Calculated properties

| Compound | Case | Method | Remark | Result |
|---|---|---|---|---|
| B in place of one Pt atom 4.0 Å below the Si-terminated PtSi(011) surface | axes b < a < c, B relaxes off the site | rev-vdW-DF2 | this method missed its lab check on pure metals | E<sub>subst</sub> for B replacing Pt, with μ(B) = E(BH<sub>3</sub>, gas) − (3/2)E(H<sub>2</sub>, gas) and μ(Pt) = E(solid Pt) per atom 1.41 eV |
| the gas-phase dissociative electron attachment e⁻ + TaH2F2 → TaH2F + F⁻ | - | PBE0-D3(BJ)//ωB97X-D3(BJ) | not checked against measurements | thermochemical threshold E<sub>th</sub>(0 K) 3.30 eV |
| gas-phase ion-pair formation e⁻ + GaMe3(NHMe2) → GaMe3⁻ + HNMe2⁺ + e⁻ | - | B2GP-PLYP-D3(BJ)//ωB97X-D3(BJ) | not checked against measurements | thermochemical threshold E<sub>th</sub>(0 K) 9.27 eV |
| Ta-doped Σ7 (321)[-111] symmetric tilt grain boundary of bcc Mo | substituting for Mo, 1.08 solute atoms per nm² | r2SCAN | - | minimum Ta–Mo separation 2.75 angstrom; Bader charge of the Ta solute 0.67 e; normal expansion relative to the clean grain boundary 0.00 angstrom |
| single Co adatom on the Co(0001) surface | unreacted with the surface | RPBE | the same calculation in r2SCAN+rVV10 missed its lab check | E<sub>b</sub> = E<sub>slab</sub> + E<sub>atom</sub> − E<sub>slab</sub>+atom 3.36 eV |
| gas-phase reaction Sb(NEt2)3 + H2O → Sb(NEt2)2(OH) + HNEt2 | - | PBE0-D3(BJ) | not checked against measurements | ΔrH(298 K) -26.5 kJ mol⁻¹; reaction entropy at 298 K and 1 bar 41 J/(mol K) |
| bare a-InGaZnO<sub>4</sub> surface | surface Ga atom (bonded to 3 O; 1.3 Å below the adsorbate-free surface's top heavy atom) beside reacted AlMe2Cl (split into CH3AlCl (on O) and CH3 (on O)), coverage 0.86 per nm² | HSE06 ΔSCF on r2SCAN+rVV10 geometries | its lab check passed, but had no case like this; one small patch, and a learned potential made the glass; other products may be lower | XPS chemical shift of Ga 2p3/2 from the substrate component 0.41 eV |
| gas-phase reaction Al(N(CH3)2)Br2 → AlHBr2 + CH3NCH2 | - | optB88-vdW//PBE0-D3(BJ) | not checked against measurements | heat of reaction, ΔH, at 298 K 171.6 kJ mol⁻¹ |
| lanthanum–gallium co-doped tetragonal Hf<sub>0.5</sub>Zr<sub>0.5</sub>O<sub>2</sub> (P42/nmc), on 3.12% and 3.12% of cation sites respectively, with 1.56% of O sites vacant as compensation | stress-free, one quasi-random Hf15Zr15LaGaO63 cell | r2SCAN+rVV10 | - | mean q<sub>B</sub>(La) 2.15 e; mean q<sub>B</sub>(Hf) 2.74 e; mean q<sub>B</sub>(Zr) 2.69 e; mean q<sub>B</sub>(Ga) 2.00 e; mean q<sub>B</sub>(O) -1.36 e |
| a-MoO<sub>3</sub> surface (4.1 OH nm⁻²) representing the native oxide of molybdenum | reaction C3H9OSi* + H2 → C3H10OSi + H* at a full inhibitor layer of (dimethylamino)trimethylsilane (bound by SiMe3(NMe2) + H* → SiC3H9* + C2H7N; 2.7 per nm²), 1.46 nm² cell | optB88-vdW//r2SCAN+rVV10 | r2SCAN+rVV10 missed its lab check on layers' densities and losses; one patch of a glass that a learned potential made | E(adsorbed products) − E(separated reactants) 0.82 eV; energy of the separated products relative to the separated reactants 1.63 eV; E<sub>des</sub> of the gaseous product 0.81 eV |
| elementary step CHCCH* → CHCC* + H* at the Co/Si-terminated (110) surface of CoSi<sub>2</sub> | - | RPBE//rev-vdW-DF2 | not checked against measurements | reaction energy relative to isolated adsorbed species, without coadsorbate interactions 0.29 eV |
| reaction Ru(cymene)(chd)* → Ru(cymene)* + chd* on Ru(0001) precovered with 5.0 H per nm² | 1.59 nm² cell, chd: 1,3-cyclohexadiene, cymene: p-cymene | harmonic transition-state theory on r2SCAN+rVV10//rev-vdW-DF2 | the same calculation in rev-vdW-DF2 missed its lab check on clean surfaces' barriers; the search may have missed a lower arrangement of the layer; the path may rise further; any barrier to entering the layer is left out; only an estimate, as no saddle converged; may be too fast, as any rise to the separated fragments isn't counted | log10 of the reactive sticking coefficient at 300 °C, neglecting site blocking by the layer 0.0 |
| amorphous In-Ga-Zn oxide (In:Ga:Zn = 1:1:2) | O atom (of a hydroxyl; neighbours Ga at 1.87 Å (which has 4 O), Zn at 1.93 Å (4 O); H at 1.012 Å; 1.01 Å from the defect) at interstitial H (charge +1; as a hydroxyl; nearest metals Zn at 2.3 Å, Ga at 2.4 Å, Ga at 2.7 Å, Zn at 2.9 Å and Zn at 3.1 Å) | HSE06 on r2SCAN geometries | such values missed their lab check; a learned potential made the glass; includes a lasting rearrangement of the glass; the sign means little, as η is near 1 | ¹⁷O QCC (C_Q) 4.91 MHz; electric field gradient asymmetry parameter 0.81 |
| adatom of lutetium on the (110)-oriented surface of CrB-type LuSi terminated by silicon atoms | ideal cut, lowest-energy termination | PBEsol | not checked against measurements; uses lower magnetic states in which it wasn't relaxed | effective formation energy, measured from the perfectly stoichiometric bulk crystal at 300 °C 0.28 eV |
| the gas-phase dissociative electron attachment e⁻ + Mo(tBu)Cl5 → MoCl5⁻ + tBu | - | r2SCAN-D4//ωB97X-D3(BJ) | not checked against measurements; the neutral has a lower form | thermochemical threshold E<sub>th</sub>(0 K) -3.75 eV |
| SiMe4 adsorbed on chlorinated monoclinic HfO2(-111), with 2.3 terminal Cl and 6.9 bridging Cl per nm² | coverage 0.76 per nm², intact | r2SCAN+rVV10 | - | net Bader charge of the adsorbate 0.01 e; adsorbate-induced shift of the vacuum level -0.07 eV |